Simulation summary

At the LAK on r2SCAN geometries level, a Ga atom (bonded to 4 O; to 5 O without the defect; 2.52 Å from the defect) at an O vacancy (charge +2; the missing O was bonded to 1 In and 2 Ga; nearest metals In at 2.4 Å, Ga at 2.5 Å, Ga at 2.6 Å, Ga at 2.8 Å and Ga at 3.2 Å) in a-In-Ga-O (cation ratio In:Ga = 1:2) (remark: such values missed their lab check; a learned potential made the glass; includes a lasting rearrangement of the glass) shows a gallium-71 quadrupolar coupling C_Q of 23.8 MHz.
At the r2SCAN level, a Ga atom (bonded to 4 O at 1.82 to 1.96 Å) in amorphous Ga-Zn oxide (Ga:Zn = 1:1) (defect-free, quenched sample 4) (remark: such values missed their lab check; a learned potential made the glass) shows a gallium-71 quadrupolar coupling C_Q of -28.7 MHz and an asymmetry η_Q of the quadrupole coupling tensor of 0.41.
According to LAK on r2SCAN geometries, a Ga atom (bonded to 5 O; 2.78 Å from the defect) at interstitial H (charge +1; as a hydroxyl; nearest metals Ga at 2.5 Å, In at 2.7 Å, In at 2.7 Å, Ga at 2.8 Å and In at 3.1 Å) in a-In-Ga-O (cation ratio In:Ga = 1:1) (remark: such values missed their lab check; a learned potential made the glass) has a gallium-71 quadrupolar coupling C_Q of -21.0 MHz.
At the LAK on r2SCAN geometries level, a Ga atom (bonded to 5 O; 2.13 Å from the defect) at an O vacancy (charge +2; the missing O was bonded to 3 Ga; nearest metals Ga at 1.6 Å, Ga at 2.1 Å, Ga at 2.7 Å, Ga at 2.7 Å and In at 3.2 Å) in non-crystalline InGaZnO4 formed by cooling at 3 kelvin per picosecond (remark: such values missed their lab check; a learned potential made the glass; includes a lasting rearrangement of the glass) shows a gallium-71 quadrupolar coupling C_Q of -23.7 MHz.
According to HSE06 on r2SCAN geometries, a Ga atom (bonded to 4 O; 3.04 Å from the defect) at an O vacancy with one H 2.2 Å away (charge -1; as H on metal; the missing O was bonded to 1 In, 1 Ga and 2 Zn; the metals nearest to the vacant site are Zn at 1.4 Å, Ga at 1.5 Å, Zn at 2.0 Å, In at 2.4 Å and Zn at 3.4 Å) in a-In–Ga–Zn–O with cation ratio In:Ga:Zn = 4:2:3 (remark: such values missed their lab check; a learned potential made the glass; it may ionize in a larger cell; metals trap two of the electrons, and in HSE06 such forms are almost never as stable as charge +1) has a gallium-71 quadrupolar coupling C_Q of -17.2 MHz.
According to r2SCAN, a Ga atom (bonded to 4 O; 4.00 Å from the defect) at an O vacancy holding two H (charge 0; as two H on metals; the missing O was bonded to 2 Ga and 2 Zn; nearest metals Ga at 2.2 Å, Ga at 2.4 Å, Zn at 2.5 Å, Zn at 2.6 Å and Ga at 3.6 Å) in amorphous Ga-Zn oxide (Ga:Zn = 2:1) (remark: such values missed their lab check; a learned potential made the glass; the sign means little, as η is near 1) has a gallium-71 quadrupolar coupling C_Q of 11.5 MHz and an asymmetry η_Q of the quadrupole coupling tensor of 0.97.
At the r2SCAN level, a Ga atom (bonded to 4 O at 1.85 to 1.87 Å) in amorphous form of Ga2O3 (defect-free, quenched sample 6) (remark: such values missed their lab check; a learned potential made the glass; the sign means little, as η is near 1) shows a gallium-71 quadrupolar coupling C_Q of 18.1 MHz and an asymmetry η_Q of the quadrupole coupling tensor of 0.99.
According to LAK on r2SCAN geometries, a Ga atom (bonded to 4 O; 3.53 Å from the defect) at interstitial H (charge -1; as H on metal; nearest metals Zn at 1.7 Å, Ga at 1.7 Å, Zn at 2.7 Å, Zn at 3.0 Å and Zn at 3.1 Å) in a-Ga-Zn-O (cation ratio Ga:Zn = 1:2) (remark: such values missed their lab check; a learned potential made the glass; usually not the lowest form at this charge) has a gallium-71 quadrupolar coupling C_Q of 4.8 MHz.
At the r2SCAN level, a Ga atom (neighbours O at 1.91, 1.94, 1.95 and 2.01 Å; H at 1.65 Å; nearest metal In at 2.87 Å; 1.65 Å from the defect) at an O vacancy with one H 2.0 Å away (charge -1; as H on metal; the missing O was bonded to 1 In and 2 Ga; the metals nearest to the vacant site are In at 1.5 Å, Ga at 2.0 Å, Ga at 2.6 Å, Zn at 3.3 Å and Ga at 3.4 Å) in a-In–Ga–Zn–O with cation ratio In:Ga:Zn = 2:3:1 (remark: such values missed their lab check; a learned potential made the glass; it may ionize in a larger cell; metals trap two of the electrons, and in HSE06 such forms are almost never as stable as charge +1) shows a gallium-71 quadrupolar coupling C_Q of -12.6 MHz and an asymmetry η_Q of the quadrupole coupling tensor of 0.83.
According to HSE06 on r2SCAN geometries, a Ga atom (with a share of the trapped electrons; neighbours O at 1.88, 1.90 and 1.94 Å; H at 1.96 Å; nearest metal In at 2.74 Å; 1.61 Å from the defect) at an O vacancy holding one H (charge -1; as H on metal; the missing O was bonded to 2 In and 2 Ga; nearest metals Ga at 1.6 Å, In at 2.1 Å, Ga at 2.2 Å, In at 2.8 Å and Zn at 3.4 Å) in a-In–Ga–Zn–O with cation ratio In:Ga:Zn = 3:2:1 (remark: such values missed their lab check; a learned potential made the glass; it may ionize in a larger cell; metals trap two of the electrons, and in HSE06 such forms are almost never as stable as charge +1; the sign means little, as η is near 1) has a gallium-71 quadrupolar coupling C_Q of -21.7 MHz and an asymmetry η_Q of the quadrupole coupling tensor of 0.92.
According to r2SCAN, a Ga atom (bonded to 5 O at 1.88 to 2.11 Å) in a-In-Ga-O (cation ratio In:Ga = 2:1) (defect-free, quenched sample 6) (remark: such values missed their lab check; a learned potential made the glass) has a gallium-71 quadrupolar coupling C_Q of -19.3 MHz and an asymmetry η_Q of the quadrupole coupling tensor of 0.44.
At the LAK on r2SCAN geometries level, a Ga atom (bonded to 5 O; 3.96 Å from the defect) at an O vacancy holding two H (charge +2; as one H on metal and a hydroxyl; the missing O was bonded to 1 In, 1 Ga and 1 Zn; nearest metals Ga at 2.0 Å, In at 2.2 Å, Zn at 2.2 Å, Ga at 3.2 Å and Ga at 3.8 Å) in a-In–Ga–Zn–O with cation ratio In:Ga:Zn = 1:4:1 (remark: such values missed their lab check; a learned potential made the glass) shows a gallium-71 quadrupolar coupling C_Q of -13.9 MHz.
According to LAK on r2SCAN geometries, a Ga atom (bonded to 4 O; 3.83 Å from the defect) at an O vacancy with one H 2.2 Å away (charge -1; as H on metal; the missing O was bonded to 2 Ga and 1 Zn; the metals nearest to the vacant site are Ga at 1.6 Å, Ga at 1.7 Å, Zn at 2.4 Å, Ga at 3.0 Å and Ga at 3.1 Å) in amorphous Ga-Zn oxide (Ga:Zn = 5:1) (remark: such values missed their lab check; a learned potential made the glass; metals trap two of the electrons) has a gallium-71 quadrupolar coupling C_Q of 16.4 MHz.
According to r2SCAN, a Ga atom (bonded to 4 O at 1.82 to 1.88 Å) (the lower in coupling of 2 such) in a-In–Ga–Zn–O with cation ratio In:Ga:Zn = 1:2:1 (defect-free, quenched sample 7) (remark: such values missed their lab check; a learned potential made the glass) has a gallium-71 quadrupolar coupling C_Q of -20.8 MHz and an asymmetry η_Q of the quadrupole coupling tensor of 0.75.
According to LAK on r2SCAN geometries, a Ga atom (bonded to 4 O; 2.79 Å from the defect) at interstitial H (charge -1; as H on metal; nearest metals In at 1.8 Å, In at 1.9 Å, Ga at 2.8 Å, In at 3.1 Å and In at 3.4 Å) in a-In-Ga-O (cation ratio In:Ga = 3:1) (remark: such values missed their lab check; a learned potential made the glass; usually not the lowest form at this charge) has a gallium-71 quadrupolar coupling C_Q of 18.7 MHz.
According to HSE06 on r2SCAN geometries, a Ga atom (neighbours O at 1.83, 1.83 and 1.88 Å; H at 1.52 Å; nearest metal Ga at 2.78 Å; 1.52 Å from the defect) at interstitial H (charge -1; as H on metal; nearest metals Ga at 1.5 Å, In at 2.3 Å, Ga at 2.3 Å, Ga at 3.5 Å and Ga at 3.5 Å) in a-In-Ga-O (cation ratio In:Ga = 1:5) (remark: such values missed their lab check; a learned potential made the glass; usually not the lowest form at this charge; includes a lasting rearrangement of the glass; the sign means little, as η is near 1) has a gallium-71 quadrupolar coupling C_Q of -26.6 MHz and an asymmetry η_Q of the quadrupole coupling tensor of 0.91.
At the HSE06 on r2SCAN geometries level, a Ga atom (bonded to 5 O at 1.85 to 2.33 Å) in a-In–Ga–Zn–O with cation ratio In:Ga:Zn = 1:3:2 (defect-free, quenched sample 8) (remark: such values missed their lab check; a learned potential made the glass) shows a gallium-71 quadrupolar coupling C_Q of 10.8 MHz.
At the r2SCAN level, a Ga atom (bonded to 4 O; 2.85 Å from the defect) at an O vacancy holding one H (charge +1; as H on metal; the missing O was bonded to 1 Ga and 2 Zn; nearest metals Zn at 1.8 Å, Ga at 1.8 Å, Ga at 2.8 Å, Zn at 2.9 Å and Zn at 3.4 Å) in a-In–Ga–Zn–O with cation ratio In:Ga:Zn = 1:3:6 (remark: such values missed their lab check; a learned potential made the glass) shows a gallium-71 quadrupolar coupling C_Q of 12.6 MHz and an asymmetry η_Q of the quadrupole coupling tensor of 0.36.
According to HSE06 on r2SCAN geometries, a Ga atom (neighbours O at 1.84, 1.87 and 1.88 Å; H at 1.55 Å; nearest metal Zn at 3.04 Å; 1.55 Å from the defect) at interstitial H (charge -1; as H on metal; nearest metals Ga at 1.6 Å, Zn at 1.9 Å, Zn at 3.1 Å, In at 3.2 Å and In at 3.3 Å) in a-In–Ga–Zn–O with cation ratio In:Ga:Zn = 2:1:3 (remark: such values missed their lab check; a learned potential made the glass; usually not the lowest form at this charge; includes a lasting rearrangement of the glass) has a gallium-71 quadrupolar coupling C_Q of -16.8 MHz and an asymmetry η_Q of the quadrupole coupling tensor of 0.15.